At the HSE06 ΔSCF on r²SCAN+rVV10 geometries level, a surface Hf atom (bonded to 6 O, and to 2 F of the adsorbate; 1.6 Å below the adsorbate-free surface's top heavy atom) beside reacted F2 (split into 2 × F (on Hf)) on hydroxylated monoclinic HfO2(-111) slab carrying 2.3 terminal OH groups, 2.3 bridging OH groups and 2.3 H2O molecules per square nanometer of surface (coverage 0.76 per nm²) (remark: its lab check passed, but had no case like this; other products may be lower; less sure for a transition metal in a compound) shows a hafnium 4f7/2 core-electron binding energy shift (ΔCEBE) from the same level in the substrate of 0.31 eV.